Calculated properties

When heavily doped GaSb (F-43m) with 1.56% substitution of Sb by Si ([Si] = 2.7×10²⁰ cm⁻³) (periodic array of neutral dopants, at the undoped r2SCAN+rVV10 lattice, no spin-orbit coupling) is calculated with TASK on r2SCAN geometries (remark: the same calculation in HSE06 missed its lab check), the calculated Δ(EC − EV) on doping for the host-like band edges is -0.008 eV.
When AlSb (F-43m) with a substitutional silicon concentration of 1.1×10²¹ cm⁻³ (6.25% of the antimony sublattice) (periodic array of neutral dopants, at the undoped r2SCAN+rVV10 lattice, no spin-orbit coupling) is calculated with HSE06 on r2SCAN geometries (remark: this method missed its lab check), the calculated Δ(EC − EV) on doping for the host-like band edges is -0.069 eV.
When heavily doped SiGe (F-43m) with 1.56% substitution of Ge by Zn ([Zn] = 3.7×10²⁰ cm⁻³) (ordered alloy, periodic array of neutral dopants, at the undoped r2SCAN lattice, no spin-orbit coupling) is calculated with TASK on r2SCAN geometries (remark: the same calculation in HSE06 missed its lab check), the calculated Δ(EC − EV) on doping for the host-like band edges is -0.146 eV.
We ran TASK on r2SCAN geometries on 3C-SiC (F-43m) with Be on 6.25% of the Si sites (3.0×10²¹ cm⁻³) (periodic array of neutral dopants, at the undoped r2SCAN lattice, site symmetry -43m, no spin-orbit coupling) (remark: the same calculation in HSE06 missed its lab check; another form is close in energy, and other methods may prefer it) and found that its calculated Δ(EC − EV) on doping for the host-like band edges is -0.024 eV.
We ran LAK on r2SCAN geometries on MgZnO2 (Pmc2₁) with Cl replacing 1.56% of the O atoms, a dopant density of 6.6×10²⁰ cm⁻³ (ordered alloy, periodic array of neutral dopants, site beside 2 Mg and 2 Zn, at the undoped r2SCAN lattice, site symmetry m, no spin-orbit coupling) (remark: the same calculation in HSE06 missed its lab check; another form is close in energy, and other methods may prefer it) and found that its calculated Δ(EC − EV) on doping for the host-like band edges is 0.034 eV.
When AlP (F-43m) with a substitutional carbon concentration of 1.5×10²¹ cm⁻³ (6.25% of the phosphorus sublattice) (periodic array of neutral dopants, at the undoped r2SCAN lattice, no spin-orbit coupling) is calculated with LAK on r2SCAN geometries (remark: the same calculation in HSE06 missed its lab check), the calculated Δ(EC − EV) on doping for the host-like band edges is -0.025 eV.
When heavily doped InAs (F-43m) with 1.56% substitution of In by Al ([Al] = 2.8×10²⁰ cm⁻³) (periodic array of neutral dopants, at the undoped r2SCAN+rVV10 lattice, no spin-orbit coupling) is calculated with LAK on r2SCAN geometries (remark: the same calculation in HSE06 missed its lab check), the calculated Δ(EC − EV) on doping for the host-like band edges is 0.011 eV.
We ran LAK on r2SCAN geometries on Ge (Fd-3m) with Ti on 1.56% of the Ge sites (6.8×10²⁰ cm⁻³) (periodic array of neutral dopants, at the undoped r2SCAN lattice, no spin-orbit coupling, conduction band edge taken at L) (remark: the same calculation in HSE06 missed its lab check; other states lie between the host-like edges) and found that its calculated Δ(EC − EV) on doping for the host-like band edges is 0.208 eV.
We ran DFT (r2SCAN) on GaAlAs2:Mg (P-4m2, [Mg] = 6.8×10²⁰ cm⁻³, 6.25% of Al sites) (ordered alloy, periodic array of neutral dopants, at the undoped r2SCAN lattice, no spin-orbit coupling) (remark: the same calculation in HSE06 missed its lab check) and found that its calculated Δ(EC − EV) on doping for the host-like band edges is -0.028 eV.